We ran HSE on Ba5Sb4 (001) [Cmce] (13.5 Å film) and found that its VBM depth below vacuum is 2.83 eV.
When a (101)-oriented slab of La3N6Ti2 (about 8 Å thick (on the ordered crystal's own axes), with V for the outermost Ti) is calculated with HSE, the VBM depth below vacuum is 4.57 eV.
When a 2D sheet of CdI2-type S2Si (1 layer) is calculated with r²SCAN+rVV10, the VBM depth below vacuum is 6.77 eV.
When a 2D sheet of ordered In0.5Ga0.5S [P63mc] (3 layers) is calculated with vdW-DF-cx (remark: doubtful), the VBM depth below vacuum is 6.20 eV.